compound & space group & functional & remark & result \\
\hline
CaMgS2 & R-3m & r2SCAN meta-GGA & doubtful: it includes the strain energy of another functional's geometry & formation energy -2.04 eV/atom \\
ZnGeHf$_{2}$O$_{6}$ & #146 & GGA-PBEsol & doubtful: the cell is unstable against strain in DFT & elastic constant C11 222.0 GPa; elastic constant C12 238.4 GPa; elastic constant C13 130.4 GPa; elastic constant C33 221.9 GPa; elastic constant C44 65.52 GPa \\